* Mg2Pt3Si in R-3m: DFT-PBEsol calculated band gap 0.0 eV
* Ba2Ca4TiO8 in I4/mmm: DFT (r2SCAN) mean electron effective mass 1.14 m_e
* BeMnS2 in I-42d, at 4.5 gigapascals: DFT (r2SCAN) volume 17 Å³/atom
* Ni6RhCo in P4/mmm: DFT-PBEsol density of states within about 0.2 eV of the Fermi level 1.528 states/eV per atom, spin polarisation near the Fermi level -66.32 %, largest spin moment on one atom 1.777 μB, magnetocrystalline anisotropy (positive for an easy axis) 0.015 meV/atom, magnetocrystalline anisotropy per volume (positive for an easy axis) 0.224 MJ/m³, orbital moment of the most magnetic element 0.100 μB
* RuPb2 in P4/mmm: SCAN (remark: doubtful: it includes the strain energy of another functional's geometry) formation energy 0.3 eV/atom
* Co3Pt in I4/mmm: MACE-MPA-0 (machine-learned potential) lowest optical phonon at the zone centre (negative if imaginary) 94.30 cm⁻¹
* NaPuCO5 in P63/mmc, (11-20) plane strained biaxially by +3.6%, remaining dimensions unchanged: LDA+U largest spin moment on one atom 2.385 μB
* SrCaLa2CoTe2O12 in R3: hybrid DFT (HSE06) hole mass (harmonic mean over directions) 5.267 m_e, largest spin moment on one atom 2.705 μB
* Ba2PtFeZn6 in Fm-3m: AM05 (remark: doubtful) density of states within about 0.2 eV of the Fermi level 0.534 states/eV per atom
* Fe2TeS6 in P42/mnm: rSCAN (remark: doubtful: it includes the strain energy of another functional's geometry) formation energy -0.1 eV/atom
* SnO2 in I-42d: hybrid DFT (HSE06) lattice constant a 5.808 Å, lattice constant c 8.291 Å, density 3.580 g/cm³, mean distance to the nearest neighbour 1.932 Å; vs observed: SnO2 (tetragonal, hexagonal or orthorhombic): density = 6.95 g/cm³
* TiMoMn4 in F-43m: v2-sregTM calculated band gap 0.0 eV